compound; symmetry; case; method; remark; result
Mo3S3SeTe2; Cm; -; LDA; doubtful: it includes the strain energy of another functional's geometry; E_f -0.74 eV atom⁻¹
Nb2CuCS2; P3m1; (11-20) surface, slab thickness = 5.0 Å; HSEsol; doubtful: it includes the strain energy of another functional's geometry; E_surf 1.46 J/m^2
Li2NiIn; F-43m; -; PET-OMat-S (machine-learned potential); -; atomic volume 14.8 Å³ per atom
Sc4Au2CuGa; R-3m; -; PET-OMat-S (machine-learned potential); -; atomic volume 19.1 Å³ per atom
BaLaCuO4; I4mm; cadmium replacing copper (Cd_{Cu}), 1 of 5 replaced; PET-OMat-S (machine-learned potential); -; ΔE_sub 0.02 eV
In4GaAl2P7; Imm2; neutral aluminum-site vacancy (V_{Al}) (site 1 of 2), supercell of 28 atoms; LDA; doubtful: the moment doesn't fit the electron count, so bands are partly filled on this k-mesh; "total magnetization of the cell 0.507 Bohr magnetons; largest single-site spin moment (m_max) 0.139 Bohr magnetons"
NbMo2Si6; C222; hafnium replacing molybdenum (Hf_{Mo}), 1 of 8 replaced; HSE06; doubtful: it includes the strain energy of another functional's geometry; ΔE_sub 0.20 eV
Ta3NbO8F4; Pmm2; -; HSE06; -; calculated energy band gap 3.79 eV